Simulation summary

* MgHgSe2 (space group Cc): r²SCAN V/N 28 Å³/atom
* Sr₃ZrTi₂O₉ (space group Cmmm), at 6 GPa: LAK V/N 13 Å³/atom